First-principles data

TlSbP2S6 (P21) / r2SCAN+rVV10 shifted to the HSE06 gap / refractive index at long wavelengths 2.67 / electronic permittivity 7.11 / refractive index at 589 nm 2.90 / birefringence at long wavelengths 0.238 / birefringence at 589 nm 0.307 / onset of direct absorption at 1 per μm 2.86 eV
orthorhombic ScSAt (Pmmn, orthorhombic) / r2SCAN+rVV10 shifted to the HSE06 gap / refractive index at long wavelengths 2.49 / electronic permittivity 6.18 / refractive index at 589 nm 2.76 / birefringence at long wavelengths 0.210 / birefringence at 589 nm 0.289 / onset of direct absorption at 1 per μm 2.48 eV
K2LiAlBi2 (Ibam) / r2SCAN+rVV10 shifted to the HSE06 gap / refractive index at long wavelengths 3.02 / electronic permittivity 9.14 / refractive index at 589 nm 3.72 / birefringence at long wavelengths 0.240 / birefringence at 589 nm 0.465 / onset of direct absorption at 1 per μm 1.35 eV
rhombohedral Tl2TiW3O12 (thallium titanium tungsten oxide) (R-3m, rhombohedral) / r2SCAN shifted to the HSE06 gap / refractive index at long wavelengths 2.33 / electronic permittivity 5.41 / refractive index at 589 nm 2.44 / birefringence at long wavelengths 0.095 / birefringence at 589 nm 0.109 / Abbe number 16
monoclinic C2H12Br4HgN6 (C2/c, monoclinic) / r2SCAN+rVV10 shifted to the HSE06 gap / refractive index at long wavelengths 1.78 / electronic permittivity 3.16 / refractive index at 589 nm 1.83 / birefringence at long wavelengths 0.070 / birefringence at 589 nm 0.070 / Abbe number 22
monoclinic Cs5I3Br2 (C2/m, monoclinic) / r2SCAN shifted to the HSE06 gap with spin–orbit coupling / refractive index at long wavelengths 1.68 / electronic permittivity 2.81 / refractive index at 589 nm 1.71 / birefringence at long wavelengths 0.002 / birefringence at 589 nm 0.003 / Abbe number 29
orthorhombic C8H5FeNO2 (P212121, orthorhombic) / r2SCAN+rVV10 shifted to the HSE06 gap / refractive index at long wavelengths 1.77 / electronic permittivity 3.14 / refractive index at 589 nm 1.81 / birefringence at long wavelengths 0.016 / birefringence at 589 nm 0.023 / Abbe number 33
rhombohedral RbBiS2 (rubidium bismuth sulfide) (R-3m, rhombohedral) / r2SCAN+rVV10 shifted to the HSE06 gap / refractive index at long wavelengths 2.70 / electronic permittivity 7.31 / refractive index at 589 nm 3.00 / birefringence at long wavelengths 0.243 / birefringence at 589 nm 0.359 / onset of direct absorption at 1 per μm 2.70 eV
Ba2YAuO6 (Fm-3m) / r2SCAN shifted to the HSE06 gap / refractive index at long wavelengths 2.23 / electronic permittivity 4.96 / refractive index at 589 nm 2.32 / Abbe number 17 / onset of direct absorption at 1 per μm 3.52 eV / theoretical onset above band gap 0.13 eV
trigonal PbAl2Ti2O8 (lead aluminum titanium oxide) (P-3, trigonal) / r2SCAN shifted to the HSE06 gap / refractive index at long wavelengths 1.84 / electronic permittivity 3.38 / refractive index at 589 nm 1.88 / birefringence at long wavelengths 0.041 / birefringence at 589 nm 0.046 / Abbe number 32
tetragonal Cs4KBr5 (cesium potassium bromide) (I4/mmm, tetragonal) / r2SCAN+rVV10 shifted to the HSE06 gap / refractive index at long wavelengths 1.62 / electronic permittivity 2.62 / refractive index at 589 nm 1.64 / birefringence at long wavelengths 0.000 / birefringence at 589 nm 0.000 / Abbe number 38
tetragonal AgInGeTe4 (I-4, tetragonal) / r2SCAN+rVV10 shifted to the HSE06 gap / refractive index at long wavelengths 3.27 / electronic permittivity 10.7 / refractive index at 589 nm 4.18 / birefringence at long wavelengths 0.025 / birefringence at 589 nm 0.402 / onset of direct absorption at 1 per μm 1.50 eV
monoclinic KSm(SO4)2·H2O (P21/c, monoclinic) / r2SCAN shifted to the HSE06 gap / refractive index at long wavelengths 1.60 / electronic permittivity 2.56 / refractive index at 589 nm 1.61 / birefringence at long wavelengths 0.037 / birefringence at 589 nm 0.039 / Abbe number 75 [measured: refractive index = 1.6 (single crystal, at 591 nm, greatest principal value, 298 K)]
Cs2ThI6 (Fm-3m) / r2SCAN+rVV10 shifted to the HSE06 gap / refractive index at long wavelengths 1.99 / electronic permittivity 3.95 / refractive index at 589 nm 2.07 / Abbe number 16 / onset of direct absorption at 1 per μm 4.04 eV / theoretical onset above band gap 0.21 eV
monoclinic Ag2WTe4O12 (C2/c, monoclinic) / r2SCAN shifted to the HSE06 gap / refractive index at long wavelengths 2.17 / electronic permittivity 4.70 / refractive index at 589 nm 2.24 / birefringence at long wavelengths 0.090 / birefringence at 589 nm 0.106 / Abbe number 21
rhombohedral RbBO2 (rubidium metaborate) (R-3c, rhombohedral) / r2SCAN shifted to the HSE06 gap / refractive index at long wavelengths 1.54 / electronic permittivity 2.37 / refractive index at 589 nm 1.55 / birefringence at long wavelengths 0.068 / birefringence at 589 nm 0.071 / Abbe number 72
Lu(NO3)(OH)2 (P21) / r2SCAN+rVV10 shifted to the HSE06 gap / refractive index at long wavelengths 1.77 / electronic permittivity 3.12 / refractive index at 589 nm 1.79 / birefringence at long wavelengths 0.152 / birefringence at 589 nm 0.162 / Abbe number 48
tetragonal MnHfSnO6 (manganese hafnium tin oxide) (P42nm, tetragonal) / r2SCAN+U shifted to the HSE06 gap / refractive index at long wavelengths 2.23 / electronic permittivity 4.96 / refractive index at 589 nm 2.32 / birefringence at long wavelengths 0.112 / birefringence at 589 nm 0.113 / Abbe number 17
monoclinic CsTl2OsCl8 (cesium thallium osmium chloride) (P2/m, monoclinic) / r2SCAN+rVV10 shifted to the HSE06 gap / refractive index at long wavelengths 2.80 / electronic permittivity 7.84 / refractive index at 589 nm 1.82 / birefringence at long wavelengths 0.921 / birefringence at 589 nm 0.948 / onset of direct absorption at 1 per μm 0.88 eV
tetragonal SmBi2O4Cl (P4/mmm, tetragonal) / r2SCAN shifted to the HSE06 gap / refractive index at long wavelengths 2.22 / electronic permittivity 4.95 / refractive index at 589 nm 2.31 / birefringence at long wavelengths 0.098 / birefringence at 589 nm 0.094 / onset of direct absorption at 1 per μm 2.89 eV
monoclinic RbSr3Br7 (rubidium strontium bromide) (C2/m, monoclinic) / r2SCAN+rVV10 shifted to the HSE06 gap / refractive index at long wavelengths 1.75 / electronic permittivity 3.07 / refractive index at 589 nm 1.78 / birefringence at long wavelengths 0.021 / birefringence at 589 nm 0.024 / Abbe number 35
tetragonal SbCl3F2 (antimony trichloride difluoride) (I-4, tetragonal) / r2SCAN+rVV10 shifted to the HSE06 gap / refractive index at long wavelengths 1.70 / electronic permittivity 2.89 / refractive index at 589 nm 1.73 / birefringence at long wavelengths 0.005 / birefringence at 589 nm 0.006 / Abbe number 27
orthorhombic KNbO(SeO3)2 (Cmc21, orthorhombic) / r2SCAN+rVV10 shifted to the HSE06 gap / refractive index at long wavelengths 1.98 / electronic permittivity 3.93 / refractive index at 589 nm 2.04 / birefringence at long wavelengths 0.190 / birefringence at 589 nm 0.208 / Abbe number 25
tetragonal BaMn2P2 (barium manganese phosphide) (I4/mmm, tetragonal) / r2SCAN shifted to the HSE06 gap / refractive index at long wavelengths 3.32 / electronic permittivity 11.0 / refractive index at 589 nm 3.69 / birefringence at long wavelengths 0.179 / birefringence at 589 nm 0.150 / onset of direct absorption at 1 per μm 1.22 eV
Hg2TlF (Pmmn) / r2SCAN+rVV10 shifted to the HSE06 gap / refractive index at long wavelengths 3.59 / electronic permittivity 12.9 / refractive index at 589 nm 4.20 / birefringence at long wavelengths 0.462 / birefringence at 589 nm 1.449 / onset of direct absorption at 1 per μm 1.07 eV
Rb3PbIn3O8 (R-3m) / r2SCAN shifted to the HSE06 gap / refractive index at long wavelengths 1.90 / electronic permittivity 3.60 / refractive index at 589 nm 1.95 / birefringence at long wavelengths 0.096 / birefringence at 589 nm 0.105 / Abbe number 21
trigonal CsLiSeCl6 (P312, trigonal) / r2SCAN+rVV10 shifted to the HSE06 gap / refractive index at long wavelengths 1.97 / electronic permittivity 3.86 / refractive index at 589 nm 2.08 / birefringence at long wavelengths 0.014 / birefringence at 589 nm 0.024 / Abbe number 11
monoclinic Ta3O6N (Cm, monoclinic) / r2SCAN shifted to the HSE06 gap / refractive index at long wavelengths 2.19 / electronic permittivity 4.80 / refractive index at 589 nm 2.27 / birefringence at long wavelengths 0.028 / birefringence at 589 nm 0.031 / Abbe number 21
trigonal NaAgHfCl6 (sodium silver hafnium chloride) (P-31c, trigonal) / r2SCAN+rVV10 shifted to the HSE06 gap / refractive index at long wavelengths 1.82 / electronic permittivity 3.30 / refractive index at 589 nm 1.85 / birefringence at long wavelengths 0.027 / birefringence at 589 nm 0.031 / Abbe number 31
triclinic C13H18N6O (P-1, triclinic) / r2SCAN+rVV10 shifted to the HSE06 gap / refractive index at long wavelengths 1.77 / electronic permittivity 3.14 / refractive index at 589 nm 1.83 / birefringence at long wavelengths 0.271 / birefringence at 589 nm 0.322 / Abbe number 18
tetragonal CaPaNb2O8 (calcium protactinium niobium oxide) (I-4, tetragonal) / r2SCAN shifted to the HSE06 gap / refractive index at long wavelengths 2.15 / electronic permittivity 4.61 / refractive index at 589 nm 2.36 / birefringence at long wavelengths 0.077 / birefringence at 589 nm 0.135 / onset of direct absorption at 1 per μm 2.06 eV
tetragonal Cs3WCl7 (cesium tungsten chloride) (P4/mbm, tetragonal) / r2SCAN+U+rVV10 shifted to the HSE06 gap / refractive index at long wavelengths 1.83 / electronic permittivity 3.35 / refractive index at 589 nm 1.90 / birefringence at long wavelengths 0.028 / birefringence at 589 nm 0.036 / onset of direct absorption at 1 per μm 2.76 eV